{"compound": "freestanding (0001)-oriented film of wurtzite ZnO (P63mc, 7 cation layers thick)", "system": "2×2 cell, with 2 × (OH⁻ added on the positive face and H⁺ added on the negative face), doped with 1 In for Zn and 1 N for O per 36 Å² cell, dopants in the outermost cation layer at the polarization's positive face", "method": "one-shot HSE06 on r2SCAN+rVV10 orbitals and geometries", "remark": "the same calculation in r2SCAN+rVV10 missed its lab check", "E_seg(In) vs. slab center, negative means segregation is favored [eV per In]": -0.994}
{"compound": "a free-standing (001) film of 6 cation layers cut from monoclinic (P21/c) Hf0.5Zr0.5O2", "system": "Hf and Zr in alternate planes, 2×1 cell, bare, doped with 2 In for Hf and 1 O vacancy per 53 Å² cell, dopants in the second cation layer at the face with the lower vacuum level before doping", "method": "PBEsol on r2SCAN+rVV10 geometries", "remark": "the same calculation in r2SCAN+rVV10 missed its lab check; includes a lasting rearrangement of the host", "E_seg(In) vs. slab center, negative means segregation is favored [eV per In]": -0.212}